Relaxed structures from a DFT study of a Ga vacancy near the interface of SiO2 on the polar faces of Al0.25Ga0.75N

They can include metastable forms and reference structures, such as a clean host or a free molecule. Learned potentials proposed many of the starting structures, and made any amorphous part.

A periodic cell (Al20Ga58H6N75O73Si33, charge +4, net moment 1 μB), relaxed in HSE06:
265
Lattice="11.4786 0 0 -0.4415 11.4701 0 0.8757 -0.6175 24.9292" pbc="T T T"
N 2.351 8.769 0.407
N 8.516 7.126 0.489
N 4.71 10.982 0.509
N 5.452 7.9 0.65
Ga 3.829 0.82 0.683
N 9.432 4.118 0.71
N 6.267 4.854 0.748
N 3.33 5.681 0.713
N 0.185 6.394 0.691
N 10.758 9.496 0.823
N 1.95 0.357 0.862
N 7.282 1.87 0.883
N 1.076 3.322 0.928
N 7.82 10.293 0.868
N 10.487 1.112 1.029
N 4.176 2.662 0.964
Ga 4.123 9.25 1.135
Al 1.07 9.991 1.123
Ga 8.058 5.373 1.241
Ga 1.939 6.987 1.226
Ga 10.308 7.652 1.21
Ga 6.832 0.05 1.29
Ga 11.18 4.661 1.324
Al 5.052 6.147 1.345
Ga 7.25 8.472 1.273
Ga 9.077 2.359 1.424
Ga 2.82 3.96 1.402
Al 9.535 10.82 1.419
Al 0.724 1.573 1.546
Ga 5.969 3.139 1.487
N 1.05 9.701 3.048
N 8.062 5.434 3.238
N 1.975 7.002 3.235
N 10.271 7.692 3.203
N 7.169 8.473 3.243
N 4.122 9.199 3.188
N 6.771 0.093 3.271
N 2.808 4.039 3.349
N 11.175 4.676 3.28
N 5.025 6.197 3.263
N 9.471 10.786 3.311
N 9.012 2.38 3.373
N 5.942 3.197 3.405
N 0.81 1.56 3.514
Ga 10.758 9.463 3.848
Ga 9.4 4.201 3.945
Al 6.372 5.001 3.924
Al 3.273 5.807 3.903
Ga 0.161 6.486 3.873
Ga 8.52 7.207 3.896
Al 5.463 7.933 3.865
Al 2.418 8.717 3.875
Ga 7.705 10.241 3.907
Ga 10.305 1.079 3.993
Ga 7.238 1.86 3.993
Ga 1.046 3.561 4.004
Ga 4.823 10.745 4
Ga 4.21 3.041 4.077
N 1.913 1.016 4.158
N 1.887 0.819 5.398
N 6.318 4.987 5.811
N 3.237 5.767 5.798
N 0.174 6.483 5.842
N 8.505 7.26 5.843
N 5.398 8.044 5.767
N 2.397 8.755 5.792
N 10.755 9.533 5.792
N 4.57 11.016 5.85
N 10.264 1.122 5.893
N 7.168 1.849 5.907
N 4.117 2.699 5.896
N 0.976 3.521 5.894
N 9.429 4.23 5.881
N 7.606 10.321 5.857
Ga 3.739 0.891 6.435
Al 1.922 6.954 6.441
Al 6.782 0.108 6.524
Ga 0.475 1.754 6.515
Ga 8.944 2.43 6.498
Ga 5.933 3.222 6.548
Ga 2.753 4.012 6.528
Al 11.146 4.753 6.493
Ga 8.069 5.482 6.547
Ga 5.012 6.26 6.538
Ga 10.262 7.731 6.491
Ga 7.163 8.517 6.524
Al 4.13 9.241 6.5
Ga 9.403 10.788 6.496
Ga 0.967 9.746 6.567
N 3.637 0.899 8.349
N 1.921 6.984 8.315
N 6.739 0.121 8.388
N 0.64 1.59 8.395
N 8.962 2.399 8.393
N 2.796 3.945 8.417
N 11.171 4.692 8.354
N 10.273 7.795 8.417
N 4.165 9.249 8.376
N 1.062 10.112 8.406
N 9.425 10.774 8.4
N 5.855 3.242 8.459
N 8.022 5.46 8.478
N 5.047 6.263 8.506
N 7.122 8.497 8.466
Ga 10.284 1.108 9.013
Al 4.102 2.695 8.963
Ga 0.115 6.486 8.988
Ga 2.387 8.755 8.985
Ga 7.643 10.292 9.048
Al 1.947 0.395 9.07
Ga 7.198 1.922 9.074
Ga 1.012 3.416 9.081
Ga 9.402 4.184 9.056
Ga 3.263 5.716 9.089
Ga 8.502 7.254 9.142
Ga 4.541 11.06 9.058
Al 6.31 4.972 9.181
Al 5.418 8.022 9.193
Ga 10.741 9.555 9.155
N 4.075 2.732 10.777
N 10.291 1.126 10.889
N 9.421 4.118 10.945
N 0.146 6.506 10.889
N 2.341 8.696 10.886
N 7.691 10.307 10.941
N 1.996 0.407 10.992
N 7.243 1.929 10.998
N 0.974 3.317 10.997
N 3.183 5.741 11.041
N 4.512 11.045 11.015
N 6.301 4.946 11.117
N 8.524 7.26 11.062
N 10.827 9.605 11.111
N 5.328 8.096 11.156
Al 1.855 6.965 11.284
Ga 6.785 0.123 11.549
Ga 3.809 1.031 11.58
Al 0.538 1.541 11.582
Al 9.018 2.383 11.584
Ga 5.804 3.097 11.612
Ga 11.178 4.684 11.564
Ga 9.422 10.852 11.631
Ga 2.735 3.899 11.674
Ga 8.15 5.422 11.7
Ga 7.206 8.557 11.717
Al 3.929 9.357 11.691
Ga 1.179 10.083 11.657
Ga 4.962 6.231 11.845
Ga 10.316 7.752 11.787
O 5.023 1.976 13.03
O 2.639 9.784 13.115
O 11.705 0.886 13.167
H 2.797 3.771 13.19
O 6.918 -0.072 13.305
O 9.342 2.132 13.254
O 11.399 5.18 13.277
H 10.536 7.881 13.3
O 8.72 5.263 13.385
O 7.518 8.924 13.47
O 4.959 6.033 13.648
O 9.065 11.042 13.715
Si 10.307 1.075 13.98
Si 7.474 10.411 14.067
Si 10.097 5.244 14.223
O 3.243 7.702 14.562
Si 5.173 2.282 14.659
Si 2.983 9.282 14.7
O 6.365 3.406 14.753
O 4.38 10.036 14.899
Si 4.103 6.369 14.98
O 3.706 2.74 15.14
O 10.165 3.984 15.214
O 10.095 6.551 15.201
O 2.966 5.241 15.263
O 5.572 1.013 15.548
O 10.645 1.447 15.501
O 6.895 10.488 15.579
O 1.145 3.235 15.714
O 1.887 9.541 15.847
Si 2.67 3.759 15.853
O 7.74 5.593 15.879
Si 5.341 10.921 15.858
Si 11.062 2.947 16.036
Si 7.099 4.084 16.054
O 4.999 6.617 16.342
Si 8.931 6.662 16.304
O 8.634 8.259 16.536
O 8.107 3.023 16.736
O 10.926 9.632 16.666
O 5.886 4.296 17.108
Si 0.966 9.373 17.189
O 4.832 10.591 17.344
O 2.968 3.777 17.418
Si 9.477 9.376 17.366
O 10.588 3.051 17.587
O 8.629 10.733 17.637
Si 5.56 5.782 17.658
O 9.438 6.163 17.758
O 1.091 7.911 17.921
Si 9.03 2.965 18.077
O 1.423 10.503 18.283
O 6.892 6.28 18.488
O 4.373 5.64 18.736
Si 3.129 4.604 18.771
Si 5.365 -0.461 18.897
Si 8.469 0.028 18.95
O 8.835 1.585 18.872
Si 8.392 5.764 18.926
O 9.882 8.902 18.871
O 1.822 5.521 19.026
O 8.537 4.154 19.078
O 6.898 -0.122 19.157
O 4.508 0.894 19.177
Si 1.373 7.048 19.283
Si 1.671 -0.384 19.79
O 3.409 3.429 19.844
O 4.438 9.723 19.784
O 2.086 1.169 19.979
Si 3.561 1.85 20.087
O 2.575 7.808 20.061
Si 9.939 9.833 20.198
O 8.874 6.475 20.301
O 11.56 6.898 20.273
O 8.655 10.792 20.276
O 11.194 10.839 20.256
Si 3.257 9.112 20.696
O 2.156 10.285 20.861
Si 10.163 7.12 21.027
O 9.989 8.705 21.349
O 4.257 1.859 21.573
O 5.853 -0.226 22.007
O 3.668 8.7 22.246
Si 5.273 1.149 22.55
O 10.131 6.432 22.555
O 6.202 8.547 23.058
O 5.392 4.165 23.225
O 1.617 7.224 23.222
O 11.517 4.185 23.307
Ga 6.172 10.287 23.286
O 6.398 1.904 23.443
O 8.818 4.058 23.404
O 2.783 4.615 23.382
O 7.435 6.184 23.396
O 1.577 0.846 23.481
O 10.182 1.842 23.486
O 4.695 6.576 23.525
Si 2.746 8.295 23.508
Ga 1.216 5.499 23.631
O 8.746 8.276 23.628
O 7.855 10.863 23.56
O 4.168 0.489 23.743
Ga 7.057 3.709 23.695
Si 8.992 6.685 23.66
Si 10.233 3.406 23.816
Si 4.232 5.037 23.823
Si 6.187 7.174 23.787
O 1.966 9.751 23.762
O 10.417 10.306 23.754
Ga 11.326 0.567 23.915
Si 2.676 -0.153 23.989
Si 8.931 9.798 24.025
H 11.528 8.974 24.737
H 8.146 1.253 24.787
H 1.954 2.641 24.832
H 5.217 2.229 24.889

A periodic cell (Al20Ga58H6N75O73Si33, charge +4, net moment 1 μB), relaxed in HSE06:
265
Lattice="11.4786 0 0 -0.4415 11.4701 0 0.8757 -0.6175 24.9292" pbc="T T T"
N 2.352 8.768 0.406
N 8.518 7.126 0.488
N 4.711 10.982 0.508
N 5.453 7.9 0.649
Ga 3.83 0.82 0.682
N 9.434 4.117 0.709
N 6.268 4.854 0.747
N 3.331 5.68 0.712
N 0.187 6.394 0.69
N 10.76 9.495 0.822
N 1.952 0.356 0.861
N 7.283 1.869 0.882
N 1.077 3.321 0.927
N 7.821 10.293 0.867
N 10.489 1.112 1.028
N 4.177 2.662 0.962
Ga 4.124 9.25 1.134
Al 1.071 9.991 1.122
Ga 8.059 5.373 1.24
Ga 1.94 6.987 1.225
Ga 10.31 7.652 1.208
Ga 6.833 0.049 1.289
Ga 11.182 4.661 1.322
Al 5.053 6.146 1.344
Ga 7.251 8.472 1.271
Ga 9.078 2.359 1.423
Ga 2.821 3.96 1.401
Al 9.536 10.82 1.418
Al 0.725 1.572 1.544
Ga 5.97 3.139 1.485
N 1.051 9.701 3.047
N 8.063 5.433 3.237
N 1.976 7.002 3.234
N 10.272 7.691 3.201
N 7.17 8.472 3.242
N 4.122 9.199 3.186
N 6.772 0.093 3.269
N 2.809 4.039 3.347
N 11.176 4.675 3.279
N 5.026 6.197 3.262
N 9.472 10.786 3.309
N 9.013 2.38 3.371
N 5.944 3.196 3.404
N 0.811 1.559 3.512
Ga 10.759 9.463 3.847
Ga 9.401 4.201 3.943
Al 6.373 5.001 3.922
Al 3.274 5.807 3.901
Ga 0.162 6.486 3.872
Ga 8.521 7.206 3.895
Al 5.464 7.933 3.863
Al 2.419 8.717 3.873
Ga 7.706 10.24 3.906
Ga 10.307 1.078 3.991
Ga 7.239 1.86 3.991
Ga 1.047 3.56 4.002
Ga 4.824 10.745 3.998
Ga 4.211 3.04 4.075
N 1.914 1.016 4.156
N 1.888 0.819 5.397
N 6.318 4.987 5.809
N 3.238 5.767 5.796
N 0.175 6.483 5.841
N 8.505 7.26 5.842
N 5.399 8.044 5.766
N 2.398 8.754 5.79
N 10.755 9.532 5.79
N 4.57 11.016 5.848
N 10.265 1.122 5.891
N 7.169 1.849 5.906
N 4.118 2.698 5.894
N 0.977 3.52 5.892
N 9.429 4.23 5.879
N 7.606 10.32 5.855
Ga 3.739 0.891 6.434
Al 1.923 6.954 6.439
Al 6.783 0.107 6.522
Ga 0.476 1.753 6.513
Ga 8.944 2.429 6.496
Ga 5.933 3.221 6.546
Ga 2.754 4.012 6.526
Al 11.147 4.753 6.491
Ga 8.069 5.482 6.545
Ga 5.013 6.26 6.536
Ga 10.262 7.731 6.489
Ga 7.163 8.517 6.522
Al 4.131 9.24 6.499
Ga 9.404 10.788 6.494
Ga 0.968 9.747 6.565
N 3.638 0.898 8.347
N 1.921 6.984 8.313
N 6.739 0.121 8.386
N 0.641 1.59 8.393
N 8.962 2.399 8.391
N 2.797 3.945 8.415
N 11.171 4.692 8.352
N 10.273 7.795 8.415
N 4.165 9.249 8.374
N 1.062 10.112 8.404
N 9.425 10.774 8.398
N 5.855 3.242 8.457
N 8.022 5.46 8.476
N 5.047 6.263 8.504
N 7.122 8.497 8.464
Ga 10.284 1.108 9.011
Al 4.102 2.695 8.961
Ga 0.115 6.486 8.986
Ga 2.388 8.754 8.983
Ga 7.643 10.291 9.046
Al 1.948 0.394 9.068
Ga 7.198 1.922 9.072
Ga 1.013 3.416 9.08
Ga 9.403 4.184 9.055
Ga 3.263 5.716 9.087
Ga 8.502 7.254 9.14
Ga 4.542 11.06 9.056
Al 6.31 4.972 9.179
Al 5.418 8.022 9.191
Ga 10.742 9.554 9.153
N 4.075 2.732 10.775
N 10.291 1.125 10.887
N 9.421 4.117 10.944
N 0.146 6.506 10.887
N 2.341 8.696 10.884
N 7.691 10.307 10.939
N 1.996 0.406 10.991
N 7.242 1.929 10.996
N 0.974 3.317 10.996
N 3.183 5.741 11.039
N 4.512 11.045 11.013
N 6.301 4.946 11.115
N 8.524 7.26 11.06
N 10.827 9.605 11.11
N 5.328 8.096 11.154
Al 1.855 6.965 11.282
Ga 6.785 0.123 11.547
Ga 3.808 1.031 11.579
Al 0.538 1.541 11.58
Al 9.018 2.383 11.582
Ga 5.803 3.097 11.61
Ga 11.178 4.683 11.562
Ga 9.421 10.852 11.629
Ga 2.735 3.899 11.672
Ga 8.15 5.421 11.698
Ga 7.206 8.557 11.715
Al 3.929 9.357 11.689
Ga 1.179 10.083 11.655
Ga 4.961 6.231 11.843
Ga 10.316 7.752 11.784
O 5.022 1.976 13.028
O 2.638 9.784 13.113
O 11.704 0.886 13.165
H 2.797 3.77 13.188
O 6.917 -0.073 13.303
O 9.341 2.131 13.252
O 11.398 5.18 13.275
H 10.537 7.881 13.298
O 8.719 5.263 13.383
O 7.518 8.923 13.468
O 4.958 6.034 13.646
O 9.065 11.042 13.713
Si 10.306 1.074 13.978
Si 7.474 10.41 14.066
Si 10.096 5.244 14.221
O 3.241 7.701 14.56
Si 5.172 2.282 14.658
Si 2.982 9.282 14.698
O 6.363 3.406 14.751
O 4.379 10.036 14.897
Si 4.101 6.369 14.978
O 3.704 2.739 15.139
O 10.164 3.983 15.212
O 10.094 6.55 15.199
O 2.965 5.24 15.26
O 5.571 1.013 15.546
O 10.644 1.447 15.499
O 6.894 10.487 15.577
O 1.143 3.235 15.711
O 1.887 9.542 15.845
Si 2.669 3.758 15.851
O 7.739 5.593 15.877
Si 5.34 10.92 15.856
Si 11.061 2.947 16.034
Si 7.097 4.085 16.052
O 4.997 6.617 16.34
Si 8.93 6.663 16.302
O 8.633 8.26 16.534
O 8.105 3.023 16.734
O 10.925 9.633 16.665
O 5.884 4.296 17.106
Si 0.965 9.374 17.188
O 4.83 10.591 17.342
O 2.965 3.777 17.416
Si 9.476 9.376 17.364
O 10.587 3.052 17.585
O 8.628 10.734 17.635
Si 5.558 5.783 17.656
O 9.436 6.165 17.757
O 1.091 7.912 17.919
Si 9.028 2.965 18.075
O 1.422 10.503 18.283
O 6.89 6.281 18.486
O 4.371 5.64 18.734
Si 3.127 4.604 18.77
Si 5.364 -0.461 18.895
Si 8.467 0.029 18.948
O 8.832 1.585 18.87
Si 8.39 5.765 18.924
O 9.88 8.903 18.869
O 1.82 5.521 19.026
O 8.535 4.155 19.076
O 6.897 -0.123 19.155
O 4.507 0.895 19.176
Si 1.372 7.049 19.281
Si 1.671 -0.384 19.789
O 3.408 3.429 19.843
O 4.436 9.723 19.782
O 2.085 1.168 19.979
Si 3.561 1.85 20.086
O 2.573 7.808 20.06
Si 9.937 9.834 20.197
O 8.872 6.475 20.299
O 11.557 6.9 20.271
O 8.654 10.793 20.274
O 11.193 10.839 20.256
Si 3.256 9.112 20.694
O 2.155 10.285 20.861
Si 10.161 7.121 21.025
O 9.986 8.706 21.348
O 4.257 1.86 21.572
O 5.854 -0.225 22.005
O 3.668 8.7 22.244
Si 5.274 1.149 22.549
O 10.131 6.432 22.552
O 6.203 8.547 23.056
O 5.394 4.166 23.223
O 1.618 7.224 23.221
O 11.518 4.185 23.306
Ga 6.173 10.287 23.284
O 6.399 1.904 23.441
O 8.819 4.058 23.402
O 2.785 4.614 23.381
O 7.436 6.183 23.395
O 1.578 0.845 23.48
O 10.183 1.841 23.485
O 4.696 6.576 23.524
Si 2.747 8.294 23.506
Ga 1.217 5.499 23.63
O 8.746 8.275 23.627
O 7.856 10.862 23.558
O 4.169 0.488 23.742
Ga 7.058 3.709 23.694
Si 8.993 6.684 23.659
Si 10.235 3.406 23.815
Si 4.234 5.037 23.822
Si 6.188 7.174 23.785
O 1.968 9.75 23.761
O 10.418 10.306 23.754
Ga 11.328 0.567 23.914
Si 2.678 -0.153 23.988
Si 8.932 9.797 24.023
H 11.53 8.973 24.736
H 8.147 1.252 24.785
H 1.956 2.641 24.831
H 5.218 2.229 24.887

A periodic cell (Al20Ga58H6N75O73Si33, charge +3), relaxed in HSE06:
265
Lattice="11.4786 0 0 -0.4415 11.4701 0 0.8757 -0.6175 24.9292" pbc="T T T"
N 2.325 8.815 0.417
N 8.52 7.14 0.496
N 4.709 10.994 0.511
Ga 3.813 0.824 0.691
N 9.432 4.127 0.721
N 3.323 5.696 0.722
N 0.186 6.407 0.708
N 5.452 7.911 0.659
N 1.944 0.351 0.849
N 6.266 4.862 0.756
N 10.783 9.523 0.845
N 7.284 1.877 0.894
N 1.075 3.328 0.943
N 7.825 10.301 0.875
N 10.489 1.12 1.047
N 4.173 2.67 0.973
Ga 4.107 9.259 1.143
Ga 10.32 7.683 1.232
Ga 6.833 0.055 1.301
Ga 11.182 4.673 1.337
Ga 8.059 5.386 1.251
Ga 1.933 7.02 1.252
Ga 7.25 8.481 1.286
Al 1.081 9.999 1.337
Ga 9.08 2.367 1.438
Ga 2.816 3.974 1.412
Al 5.048 6.156 1.353
Al 9.544 10.823 1.441
Ga 5.967 3.145 1.494
Al 0.735 1.569 1.56
N 8.056 5.432 3.246
N 10.256 7.695 3.213
N 4.117 9.187 3.186
N 1.082 9.827 3.152
N 6.762 0.091 3.278
N 11.171 4.683 3.291
N 5.027 6.194 3.269
N 1.988 6.985 3.251
N 7.163 8.473 3.251
N 9.469 10.783 3.326
N 9.013 2.381 3.386
N 5.938 3.193 3.413
N 2.811 4.04 3.357
N 0.818 1.578 3.529
Al 2.348 8.763 3.846
Ga 10.847 9.485 3.824
Ga 9.4 4.206 3.947
Al 6.368 5 3.925
Al 3.274 5.809 3.908
Ga 0.165 6.508 3.864
Ga 8.525 7.212 3.895
Al 5.45 7.936 3.861
Ga 7.711 10.238 3.909
Ga 10.318 1.07 3.991
Ga 7.237 1.856 3.993
Ga 1.045 3.57 4.004
Ga 4.804 10.737 3.99
Ga 4.2 3.024 4.074
N 1.936 1.072 4.176
N 1.897 0.839 5.411
N 6.318 4.986 5.815
N 3.239 5.763 5.808
N 0.172 6.484 5.846
N 8.499 7.258 5.848
N 5.396 8.042 5.769
N 2.399 8.742 5.802
N 10.743 9.529 5.798
N 4.564 11.016 5.848
N 10.261 1.122 5.897
N 7.166 1.847 5.911
N 4.122 2.702 5.901
N 0.973 3.524 5.9
N 9.426 4.23 5.886
N 7.6 10.32 5.862
Ga 3.727 0.892 6.423
Al 1.922 6.959 6.432
Al 6.774 0.104 6.515
Ga 0.472 1.752 6.508
Ga 8.943 2.428 6.491
Ga 5.93 3.221 6.542
Ga 2.752 4.011 6.523
Al 11.145 4.758 6.487
Ga 8.068 5.484 6.542
Ga 5.01 6.26 6.532
Ga 10.261 7.738 6.477
Ga 7.159 8.515 6.516
Al 4.12 9.237 6.487
Ga 0.966 9.752 6.533
Ga 9.404 10.781 6.484
N 3.635 0.897 8.346
N 1.919 6.978 8.317
N 6.736 0.12 8.385
N 0.637 1.59 8.393
N 8.958 2.398 8.391
N 2.795 3.941 8.417
N 11.167 4.689 8.354
N 10.268 7.791 8.414
N 4.164 9.247 8.371
N 1.059 10.113 8.391
N 9.419 10.774 8.397
N 5.853 3.24 8.459
N 8.019 5.458 8.479
N 5.046 6.261 8.505
N 7.119 8.495 8.465
Ga 10.281 1.106 9.002
Al 4.1 2.691 8.954
Ga 9.399 4.182 9.048
Ga 0.11 6.485 8.976
Ga 2.382 8.757 8.962
Ga 7.639 10.29 9.036
Ga 4.537 11.058 9.044
Al 1.944 0.39 9.055
Ga 7.195 1.919 9.064
Ga 1.01 3.414 9.072
Ga 3.263 5.713 9.077
Ga 8.5 7.253 9.132
Ga 10.742 9.553 9.132
Al 6.308 4.97 9.173
Al 5.415 8.02 9.183
N 4.073 2.728 10.773
N 10.289 1.124 10.882
N 9.419 4.115 10.941
N 0.143 6.503 10.883
N 2.34 8.697 10.87
N 7.686 10.303 10.934
N 1.991 0.402 10.984
N 7.24 1.925 10.993
N 0.973 3.314 10.992
N 3.183 5.738 11.036
N 4.51 11.041 11.007
N 6.299 4.942 11.113
N 8.522 7.256 11.058
N 10.823 9.601 11.098
N 5.326 8.092 11.152
Al 1.855 6.964 11.256
Ga 6.781 0.119 11.539
Ga 3.803 1.024 11.563
Al 0.536 1.539 11.571
Al 9.015 2.38 11.574
Ga 5.802 3.092 11.602
Ga 11.177 4.682 11.552
Ga 1.175 10.076 11.632
Ga 9.419 10.848 11.608
Ga 2.734 3.897 11.665
Ga 8.148 5.418 11.691
Ga 7.204 8.553 11.708
Al 3.927 9.352 11.677
Ga 4.96 6.227 11.836
Ga 10.315 7.75 11.773
O 5.024 1.97 13.026
O 2.648 9.768 13.108
O 11.703 0.894 13.161
O 9.334 2.129 13.248
H 2.799 3.768 13.182
O 6.914 -0.074 13.298
O 11.389 5.17 13.271
H 10.532 7.877 13.288
O 8.708 5.254 13.381
O 7.513 8.921 13.464
O 4.964 6.025 13.643
O 9.063 11.04 13.71
Si 10.302 1.072 13.968
Si 7.473 10.409 14.058
Si 10.087 5.237 14.213
O 3.251 7.691 14.568
Si 5.173 2.27 14.653
Si 2.986 9.27 14.691
O 6.363 3.394 14.756
O 4.378 10.028 14.907
Si 4.111 6.357 14.976
O 3.705 2.727 15.137
O 10.16 3.98 15.211
O 10.087 6.544 15.192
O 2.972 5.23 15.258
O 5.568 1.003 15.55
O 10.641 1.444 15.491
O 6.897 10.484 15.572
O 1.143 3.231 15.704
Si 2.671 3.749 15.845
O 1.88 9.525 15.831
O 7.738 5.58 15.879
Si 5.344 10.911 15.861
Si 11.06 2.942 16.026
Si 7.099 4.07 16.055
O 5.007 6.599 16.339
Si 8.928 6.652 16.299
O 8.627 8.248 16.534
O 8.11 3.01 16.734
O 10.921 9.615 16.658
O 5.891 4.279 17.113
Si 0.964 9.362 17.178
O 2.966 3.767 17.41
Si 9.474 9.364 17.362
O 4.848 10.575 17.35
O 10.593 3.044 17.58
O 8.628 10.723 17.632
Si 5.564 5.767 17.658
O 9.44 6.153 17.751
O 1.093 7.906 17.921
Si 9.036 2.954 18.074
O 1.425 10.505 18.254
O 6.897 6.267 18.487
O 4.375 5.625 18.732
Si 3.129 4.59 18.767
O 8.845 1.574 18.867
Si 8.399 5.756 18.925
O 9.878 8.89 18.864
Si 4.933 10.988 18.908
Si 8.475 0.018 18.95
O 1.822 5.51 19.014
O 8.544 4.145 19.073
O 6.906 -0.128 19.162
O 4.512 0.872 19.175
Si 1.38 7.038 19.283
Si 1.683 -0.397 19.77
O 3.413 3.412 19.832
O 4.457 9.699 19.793
O 2.094 1.155 19.97
O 2.593 7.786 20.049
Si 3.571 1.833 20.088
Si 9.948 9.822 20.192
O 11.202 10.828 20.228
O 8.885 6.467 20.295
O 11.565 6.886 20.271
O 8.667 10.783 20.271
Si 3.27 9.087 20.707
O 2.167 10.261 20.823
Si 10.171 7.11 21.035
O 10.005 8.697 21.341
O 4.272 1.853 21.565
O 5.846 -0.238 22.032
O 3.659 8.668 22.252
Si 5.272 1.145 22.566
O 10.125 6.431 22.557
O 6.213 8.555 23.064
O 5.38 4.153 23.245
O 1.586 7.252 23.243
O 11.512 4.208 23.321
Ga 6.161 10.292 23.334
O 6.408 1.904 23.44
O 8.814 4.055 23.408
O 2.781 4.643 23.378
O 7.444 6.197 23.405
O 1.579 0.89 23.506
O 10.191 1.854 23.493
O 4.714 6.574 23.532
Si 2.701 8.343 23.527
O 8.764 8.293 23.622
O 1.942 9.804 23.645
O 7.852 10.871 23.572
Ga 7.053 3.711 23.71
Ga 1.216 5.522 23.66
Si 8.998 6.703 23.674
O 10.417 10.328 23.746
O 4.161 0.516 23.753
Si 10.234 3.417 23.829
Si 4.231 5.048 23.838
Si 6.193 7.184 23.799
Ga 11.334 0.582 23.94
Si 2.664 -0.14 23.997
Si 8.938 9.814 24.035
H 8.15 1.258 24.797
H 1.95 2.637 24.848
H 11.6 9.01 24.758
H 5.206 2.236 24.898
